When KRbMgZn2Se4 [Cm] is calculated with SevenNet-l3i5 (machine-learned potential), the v$_t$ (polycrystal) is 1.734 km/s and the Debye temperature Θ$_D$ from the average sound velocity is 192.3 K.
We ran PET-OMat-S (machine-learned potential) on Zr2TaRh9 [P-3m1] and found that its v$_t$ (polycrystal) is 3.248 km/s and its Debye temperature Θ$_D$ from the average sound velocity is 434.5 K.
When Rb$_4$Li$_2$BiSb [No. 38] is calculated with HSEsol, the v$_t$ (polycrystal) is 1.412 km/s and the Debye temperature Θ$_D$ from the average sound velocity is 138.0 K.
We ran DFT (PBEsol) on Al$_2$BPAs$_2$ [No. 156] and found that its v$_t$ (polycrystal) is 3.585 km/s and its Debye temperature Θ$_D$ from the average sound velocity is 445.3 K.
We ran SevenNet-0 (machine-learned potential) on ordered CrTe$_{0.75}$Se$_{1.25}$ [No. 146] and found that its v$_t$ (polycrystal) is 2.394 km/s and its Debye temperature Θ$_D$ from the average sound velocity is 287.5 K.
We ran PET-OMAD-S (machine-learned potential) on Hf$_2$SiGeO$_8$ [No. 119] and found that its v$_t$ (polycrystal) is 3.653 km/s and its Debye temperature Θ$_D$ from the average sound velocity is 544.8 K.
We ran r2SCAN meta-GGA on SnPtO$_4$ [No. 10] and found that its v$_t$ (polycrystal) is 3.184 km/s and its Debye temperature Θ$_D$ from the average sound velocity is 468.9 K.
When MnNi$_2$Al$_3$ [No. 123] is calculated with DFT (PBEsol), the v$_t$ (polycrystal) is 3.710 km/s and the Debye temperature Θ$_D$ from the average sound velocity is 537.9 K.
When Ba$_6$Sn$_2$PbGe$_3$ [No. 5] is calculated with PET-OMat-S (machine-learned potential), the v$_t$ (polycrystal) is 1.630 km/s and the Debye temperature Θ$_D$ from the average sound velocity is 160.7 K.
When rubidium germyl (RbGeH$_3$) [No. 11] is calculated with N12, the v$_t$ (polycrystal) is 1.577 km/s and the Debye temperature Θ$_D$ from the average sound velocity is 194.4 K.
When W$_2$IrRh$_5$ [No. 38] is calculated with PET-OMat-S (machine-learned potential), the v$_t$ (polycrystal) is 3.130 km/s and the Debye temperature Θ$_D$ from the average sound velocity is 427.2 K.
When Na$_3$TaSeS$_3$ [No. 8] is calculated with DFT (PBEsol), the v$_t$ (polycrystal) is 1.299 km/s and the Debye temperature Θ$_D$ from the average sound velocity is 142.8 K.
When Mg$_3$ZnSeTe$_3$ [No. 8] is calculated with DFT (PBEsol), the v$_t$ (polycrystal) is 1.875 km/s and the Debye temperature Θ$_D$ from the average sound velocity is 201.5 K.
We ran BEEF-vdW on SrMg$_3$S$_4$ [No. 65] and found that its v$_t$ (polycrystal) is 3.722 km/s and its Debye temperature Θ$_D$ from the average sound velocity is 449.1 K.
When Sr$_2$ZrTiO$_6$ [No. 6] is calculated with MACE-MPA-0 (machine-learned potential), the v$_t$ (polycrystal) is 2.500 km/s and the Debye temperature Θ$_D$ from the average sound velocity is 319.0 K.
When BaPtSe6 [P-1] is calculated with DFT (PBEsol), the v$_t$ (polycrystal) is 1.388 km/s and the Debye temperature Θ$_D$ from the average sound velocity is 145.4 K.
When Co$_4$MnFe$_3$ [No. 229] is calculated with MEAM (force field), the v$_t$ (polycrystal) is 3.002 km/s and the Debye temperature Θ$_D$ from the average sound velocity is 443.4 K.
We ran MACE-MPA-0 (machine-learned potential) on Ba$_4$B$_2$O$_6$BrCl [No. 156] and found that its v$_t$ (polycrystal) is 2.080 km/s and its Debye temperature Θ$_D$ from the average sound velocity is 249.6 K.
We ran DFT (PBEsol) on Mg$_2$HgZnTe$_2$Se$_2$ [No. 25] and found that its v$_t$ (polycrystal) is 1.721 km/s and its Debye temperature Θ$_D$ from the average sound velocity is 187.6 K.
When ordered MgTe$_{0.5}$Se$_{0.5}$ [No. 115] is calculated with PET-OMAD-S (machine-learned potential), the v$_t$ (polycrystal) is 1.746 km/s and the Debye temperature Θ$_D$ from the average sound velocity is 189.5 K.
When Hg$_3$SSe$_2$ [No. 15] is calculated with DFT (PBEsol), the v$_t$ (polycrystal) is 1.164 km/s and the Debye temperature Θ$_D$ from the average sound velocity is 131.2 K.
When CdHg$_2$MgSSe$_3$ [No. 6] is calculated with PET-OMat-S (machine-learned potential), the v$_t$ (polycrystal) is 1.604 km/s and the Debye temperature Θ$_D$ from the average sound velocity is 175.6 K.
We ran HSE06 hybrid DFT on BaSr3S4 [Cmmm] and found that its v$_t$ (polycrystal) is 2.881 km/s and its Debye temperature Θ$_D$ from the average sound velocity is 310.1 K.
We ran DFT (PBEsol) on BaCaW2O8 [I-4] and found that its v$_t$ (polycrystal) is 2.034 km/s and its Debye temperature Θ$_D$ from the average sound velocity is 277.5 K.